First-principles data

According to HSE06 on r²SCAN geometries, an O atom (bonded to 3 In and 1 Zn; 2.62 Å from the defect) at an O vacancy (charge 0; the missing O was bonded to 3 In and 1 Zn; nearest metals In at 1.5 Å, In at 2.0 Å, In at 2.4 Å, Zn at 2.5 Å and Zn at 3.1 Å) in amorphous InGaZnO4 (a-InGaZnO4) (remark: such values missed their lab check; a learned potential made the glass) has a ¹⁷O quadrupolar coupling constant C_Q of 3.39 MHz.